Q: What does r2SCAN give for MgMo$_2$Ir$_3$ (P4/mmm, #123)?
A: The elastic constant (C11) is 506 GPa, the elastic constant (C12) is 83.9 GPa, the elastic constant (C13) is 171 GPa, the elastic constant (C33) is 312 GPa, the elastic constant (C44) is 166 GPa and the elastic constant (C66) is 98.7 GPa.

Q: What does r2SCAN give for YAu3 (Pmmn)?
A: The elastic constant (C44) is 43.7 GPa, the elastic constant (C55) is 14.2 GPa and the elastic constant (C66) is 28.0 GPa.

Q: What does r²SCAN+rVV10 give for Y$_6$Sb$_2$AsSe$_3$ (C2/m, #12)?
A: The elastic constant (C44) is 80.5 GPa, the elastic constant (C55) is 38.3 GPa, the elastic constant (C66) is 35.9 GPa, the elastic constant (C15) is 17.5 GPa, the elastic constant (C25) is -10.1 GPa and the elastic constant (C35) is -8.2 GPa.

Q: What does r²SCAN+rVV10 give for C18H24N6O6S2 (P-1)?
A: The elastic constant (C11) is 19.7 GPa, the elastic constant (C12) is 17.8 GPa, the elastic constant (C13) is 11.5 GPa, the elastic constant (C22) is 29.0 GPa, the elastic constant (C23) is 12.8 GPa and the elastic constant (C33) is 31.8 GPa.

Task: estimate the r2SCAN result for Pt$_3$V$_2$S$_8$ (Pbam, #55).
Answer: elastic constant (C44) 8.7 GPa, elastic constant (C55) 21.6 GPa and elastic constant (C66) 42.1 GPa

Task: estimate the r2SCAN result for Ca$_2$Zn$_6$Ga (P$\bar{3}$m1, #164) (remark: elastically unstable).
Answer: elastic constant (C11) 85.0 GPa, elastic constant (C12) 45.8 GPa, elastic constant (C13) 50.5 GPa, elastic constant (C33) 93.7 GPa, elastic constant (C44) 29.3 GPa and elastic constant (C14) 26.1 GPa

Task: estimate the r²SCAN+rVV10 result for MnGa$_2$TeSe$_3$ (P1, #1).
Answer: elastic constant (C45) -0.6 GPa, elastic constant (C46) -0.6 GPa and elastic constant (C56) 1.1 GPa

Task: estimate the r2SCAN result for PbCu$_2$(TeO$_3$)$_2$Cl$_2$ (P2$_1$, #4).
Answer: elastic constant (C11) 99.3 GPa, elastic constant (C12) 29.4 GPa, elastic constant (C13) 24.3 GPa, elastic constant (C22) 60.4 GPa, elastic constant (C23) 42.1 GPa and elastic constant (C33) 75.8 GPa

Q: What does r2SCAN give for Y$_4$Ni$_3$Ir (Pmm2, #25)?
A: The elastic constant (C44) is 41.1 GPa, the elastic constant (C55) is 34.8 GPa and the elastic constant (C66) is 31.5 GPa.

Q: What does r²SCAN+rVV10 give for Zr$_2$TaS$_6$ (C2/m, #12)?
A: The elastic constant (C11) is 42.5 GPa, the elastic constant (C12) is 16.9 GPa, the elastic constant (C13) is 30.0 GPa, the elastic constant (C22) is 156 GPa, the elastic constant (C23) is 21.4 GPa and the elastic constant (C33) is 113 GPa.

Task: estimate the r2SCAN result for KSb(PO$_4$)$_2$ (R$\bar{3}$, #148).
Answer: elastic constant (C15) 1.1 GPa

Task: estimate the r2SCAN result for Sc$_2$PdGe$_3$ (Cm, #8).
Answer: elastic constant (C44) 43.1 GPa, elastic constant (C55) 40.1 GPa, elastic constant (C66) 19.2 GPa, elastic constant (C15) -10.6 GPa, elastic constant (C25) 3.6 GPa and elastic constant (C35) -15.3 GPa

Task: estimate the r2SCAN result for Sr$_2$IrPt$_3$Al$_4$ (P$\bar{4}$m2, #115).
Answer: elastic constant (C11) 167 GPa, elastic constant (C12) 80.3 GPa, elastic constant (C13) 87.9 GPa, elastic constant (C33) 149 GPa, elastic constant (C44) 48.4 GPa and elastic constant (C66) 46.0 GPa

Q: What does r2SCAN give for La$_3$CoSn$_7$ (Amm2, #38)?
A: The elastic constant (C44) is 33.1 GPa, the elastic constant (C55) is 30.4 GPa and the elastic constant (C66) is 51.7 GPa.

Q: What does r2SCAN give for Ta$_6$InSb (Pm$\bar{3}$, #200)?
A: The elastic constant (C11) is 309 GPa, the elastic constant (C12) is 130 GPa and the elastic constant (C44) is 24.5 GPa.

Task: estimate the r2SCAN result for La$_8$CoRh$_2$ (C2/m, #12).
Answer: elastic constant (C44) 13.2 GPa, elastic constant (C55) 15.4 GPa, elastic constant (C66) 10.6 GPa, elastic constant (C15) -6.8 GPa, elastic constant (C25) -4.8 GPa and elastic constant (C35) 0.4 GPa

Task: estimate the r2SCAN result for Sr$_2$GdO$_4$ (Pbam, #55).
Answer: elastic constant (C11) 197 GPa, elastic constant (C12) 64.5 GPa, elastic constant (C13) 61.9 GPa, elastic constant (C22) 118 GPa, elastic constant (C23) 75.9 GPa and elastic constant (C33) 183 GPa

Task: estimate the r²SCAN+rVV10 result for RbAs$_2$S$_4$ (P$\bar{1}$, #2).
Answer: elastic constant (C11) 55.7 GPa, elastic constant (C12) 16.5 GPa, elastic constant (C13) 15.8 GPa, elastic constant (C22) 16.5 GPa, elastic constant (C23) 7.0 GPa and elastic constant (C33) 38.4 GPa

Task: estimate the r2SCAN result for Mg$_3$HfZn$_4$ (I4/mmm, #139).
Answer: elastic constant (C11) 146 GPa, elastic constant (C12) 3.2 GPa, elastic constant (C13) 61.7 GPa, elastic constant (C33) 81.0 GPa, elastic constant (C44) 55.0 GPa and elastic constant (C66) 34.4 GPa

Q: What does r²SCAN+rVV10 give for C$_{26}$H$_{30}$Co$_2$N$_{16}$O$_6$ (P$\bar{1}$, #2)?
A: The elastic constant (C45) is -1.2 GPa, the elastic constant (C46) is -0.9 GPa and the elastic constant (C56) is -2.0 GPa.

Q: What does r2SCAN give for Hf$_3$Pd$_4$As$_4$ (Pm, #6)?
A: The elastic constant (C11) is 177 GPa, the elastic constant (C12) is 106 GPa, the elastic constant (C13) is 91.0 GPa, the elastic constant (C22) is 201 GPa, the elastic constant (C23) is 114 GPa and the elastic constant (C33) is 247 GPa.

Q: What does r2SCAN give for Y3Mg2Au3Zn (Amm2)?
A: The elastic constant (C11) is 98.2 GPa, the elastic constant (C12) is 73.4 GPa, the elastic constant (C13) is 76.5 GPa, the elastic constant (C22) is 115 GPa, the elastic constant (C23) is 57.4 GPa and the elastic constant (C33) is 109 GPa.

Q: What does r2SCAN give for RbS2IO8 (C2/m)?
A: The elastic constant (C44) is 9.2 GPa, the elastic constant (C55) is 7.4 GPa, the elastic constant (C66) is 4.7 GPa, the elastic constant (C15) is 2.6 GPa, the elastic constant (C25) is -3.8 GPa and the elastic constant (C35) is -2.2 GPa.

Task: estimate the r²SCAN+rVV10 result for C$_8$H$_4$O$_4$Zn (P2$_1$/c, #14).
Answer: elastic constant (C46) 0.9 GPa